HSE12s predicts that NiPd2In3 (P-3m1) (remark: without LO-TO splitting) has a highest Γ-point phonon frequency of 172 cm-1.
HSE06 gives FeCoSn2Si2 (C2) (remark: doubtful: the cell and its end members may not have kept one structure) an enthalpy of mixing ΔH_mix from the I422 end members FeCoSn4 and FeCoSi4 of 330.7 meV/atom.
PBEsol predicts that Pb4CdTe3Se2 (C2/m) has a largest normal-mode wavenumber at the simulation cell's Brillouin-zone center of 130.4 cm-1.
PBEsol predicts that TiMoRu3Co3 (P4mm) has a formation enthalpy of -0.13 eV per atom.